When InN (10-10) with a ScAs (100) overlayer is calculated with r2SCAN+rVV10 (remark: this method failed a lab check: work of separation), the work of separation is 1.40 J/m².
When K3Sb (0001) with a hexagonal C (0001) overlayer is calculated with r2SCAN+rVV10 (remark: this method failed a lab check: work of separation), the work of separation is 0.293 J/m².